Simulation summary

| Compound | Symmetry | System | Functional | Calculated E_gap [eV] | lab value |
|---|---|---|---|---|---|
| CoNiZnGa | I-4m2 | - | HSE06 hybrid DFT | 0.00 | - |
| Ti2Ni | I4/mmm | +2.4% biaxial strain in the (001) plane | DFT-LDA | 0.00 | - |
| NbAl | Cmcm | - | HSEsol | 0.00 | - |
| RuIr | No. 12 | - | HSEsol+SOC | 0.00 | - |
| ZnCdMgO3 | No. 156 | ε_biax = -0.5% in the (0001) plane | r2SCAN meta-GGA | 0.98 | - |
| MgCaAsH | No. 129 | - | HSE06 hybrid DFT | 1.41 | - |
| Pb2Sn2S2TeSe | No. 6 | - | evGW0@r²SCAN | 1.09 | - |
| Mg4TeO7 | No. 146 | - | B1WC | 3.50 | - |
| Cu4RhSc | No. 216 | in the TiRhCu4 lattice | SCAN | 0.00 | - |
| Al3In2PAs4 | No. 119 | P = 6 GPa | HSE06 hybrid DFT | 1.93 | - |
| Zn3Mg3S2Te4 | No. 1 | - | HSE06 hybrid DFT | 2.15 | - |
| PdLa3Ba | No. 107 | in the BaSr3Pd lattice | HSE06 hybrid DFT | 0.00 | - |
| orthorhombic GeS | Pnma | +1.6% uniaxial strain along [001] | r²SCANh | 1.82 | unstrained GeS (orthorhombic, Pnma): band gap 1.8 eV |
| SnSrK2Te4 | No. 121 | -1.5% uniaxial deformation along [100] | HSE06 hybrid DFT | 1.70 | - |
| Zn2BeMgTe4 | No. 160 | - | HSE06 hybrid DFT | 2.58 | - |
| ordered Hg0.5Zn0.5Se | No. 8 | P = 1 GPa | HSE06 hybrid DFT | 0.97 | - |
| Rh9VTi2 | No. 164 | - | HSE06 hybrid DFT | 0.00 | - |
| gray selenium | - | ε_biax = +4.5% in the (0001) plane | HSE06+D3(BJ) | 1.97 | unstrained Se (P3121): band gap 1.79 eV |
| SbSBr (antimony sulfobromide) | No. 12 | - | DD-r²SCANH | 2.54 | SbSBr (Pnma): optical gap 2.2 eV (approximate, light absorption) |
| NaKRbAs | No. 186 | in the RbKNaSb lattice | HSE06 hybrid DFT | 0.39 | - |
| ZnAuPd | No. 8 | ε_biax = -1.5% in the (001) plane | HSEsol | 0.00 | - |
| Ca2Pd2Ru2Si3Ge | C2 | - | r2SCAN meta-GGA | 0.00 | - |
| Ba4Se2STe | No. 47 | - | mBJ | 2.63 | - |
| ordered MgSe0.5Te0.5 | No. 156 | +4.5% shear deformation between [0001] and [1-100] | HSE06 hybrid DFT | 2.61 | - |